{"formula": "gas-phase dissociative electron attachment e⁻ + Co(EtCp)2 → Co(EtCp) + EtCp⁻", "xc": "r2SCAN-D4//ωB97X-D3(BJ)", "remark": "not checked against measurements", "minimum energy thermochemically required for the reaction at 0 K [eV]": 2.48}
{"formula": "ionizing electron–GeCl3(NH2) collision producing GeCl3 + NH2⁺ + 2e in the gas phase", "xc": "CCSD(T)//ωB97X-D3(BJ)", "remark": "not checked against measurements", "minimum energy thermochemically required for the reaction at 0 K [eV]": 14.78}
{"formula": "the gas-phase dissociative electron attachment e⁻ + RhMe(CO)3 → Rh(CO)3 + CH3⁻", "xc": "CCSD(T)//ωB97X-D3(BJ)", "remark": "not checked against measurements", "minimum energy thermochemically required for the reaction at 0 K [eV]": 2.43}
{"formula": "electron-impact cracking of SeOF4 gas to SeF4⁺ + O + 2e⁻", "xc": "B2GP-PLYP-D3(BJ)//ωB97X-D3(BJ)", "remark": "not checked against measurements", "minimum energy thermochemically required for the reaction at 0 K [eV]": 14.23}
{"formula": "electron-induced heterolytic cleavage Si(O)H2 → Si(O)H⁺ + H⁻ with isomerization of the cation in the gas phase", "xc": "ωB97M-V//ωB97X-D3(BJ)", "remark": "not checked against measurements", "minimum energy thermochemically required for the reaction at 0 K [eV]": 8.74}
{"formula": "gas-phase dissociative electron attachment e⁻ + SbMe → Sb⁻ + CH3", "xc": "B2GP-PLYP-D3(BJ)//ωB97X-D3(BJ)", "remark": "not checked against measurements", "minimum energy thermochemically required for the reaction at 0 K [eV]": 1.06}
{"formula": "gas-phase dissociative ionization e⁻ + InMe2(iBu) → InMe(iBu)⁺ + CH3 + 2 e⁻", "xc": "ωB97M-V//ωB97X-D3(BJ)", "remark": "not checked against measurements", "minimum energy thermochemically required for the reaction at 0 K [eV]": 8.30}
{"formula": "gas-phase dissociative electron attachment e⁻ + GaMe2Cl → GaMe2⁻ + Cl", "xc": "r2SCAN-D4//ωB97X-D3(BJ)", "remark": "not checked against measurements", "minimum energy thermochemically required for the reaction at 0 K [eV]": 3.80}
{"formula": "gas-phase dissociative electron attachment e⁻ + SiMe2(NEtMe) → SiMe2 + NEtMe⁻", "xc": "B2GP-PLYP-D3(BJ)//ωB97X-D3(BJ)", "remark": "not checked against measurements", "minimum energy thermochemically required for the reaction at 0 K [eV]": 2.37}
{"formula": "gas-phase dissociative ionization e⁻ + Hf(MeCp)2(OMe) → Hf(MeCp)2 + OCH3⁺ (rearranged) + 2 e⁻", "xc": "B2GP-PLYP-D3(BJ)//ωB97X-D3(BJ)", "remark": "not checked against measurements; a ground state's spin is unsure", "minimum energy thermochemically required for the reaction at 0 K [eV]": 12.38}
{"formula": "the gas-phase dissociative ionization e⁻ + BH2Et → BH2 + C2H5⁺ + 2 e⁻", "xc": "B2GP-PLYP-D3(BJ)//ωB97X-D3(BJ)", "remark": "not checked against measurements", "minimum energy thermochemically required for the reaction at 0 K [eV]": 12.33}
{"formula": "gas-phase dissociative ionization e⁻ + BCl3(NCMe) → BCl2(NCMe)⁺ + Cl + 2 e⁻", "case": "NCMe: acetonitrile", "xc": "B2GP-PLYP-D3(BJ)//ωB97X-D3(BJ)", "remark": "not checked against measurements", "minimum energy thermochemically required for the reaction at 0 K [eV]": 9.94}
{"formula": "the gas-phase dissociative ionization e⁻ + B(SiCl3)Cl2 → BCl2 + SiCl3⁺ + 2 e⁻", "xc": "CCSD(T)//ωB97X-D3(BJ)", "remark": "not checked against measurements", "minimum energy thermochemically required for the reaction at 0 K [eV]": 11.60}
{"formula": "electron-attachment-induced fragmentation of vapor-phase RhFCl2 into RhFCl⁻ and neutral Cl", "xc": "r2SCAN-D4//ωB97X-D3(BJ)", "remark": "not checked against measurements", "minimum energy thermochemically required for the reaction at 0 K [eV]": -0.31}
{"formula": "the gas-phase ion-pair formation e⁻ + RuClBr3 → RuClBr2⁺ + Br⁻ + e⁻", "xc": "PBE0-D3(BJ)//ωB97X-D3(BJ)", "remark": "not checked against measurements; a ground state's spin is unsure", "minimum energy thermochemically required for the reaction at 0 K [eV]": 7.92}
{"formula": "the gas-phase dissociative electron attachment e⁻ + Co(CO)(NO)(OH2) → Co(CO)(OH2)⁻ + NO", "xc": "ωB97M-V//ωB97X-D3(BJ)", "remark": "not checked against measurements; spin-contaminated; a ground state's spin is unsure", "minimum energy thermochemically required for the reaction at 0 K [eV]": 1.37}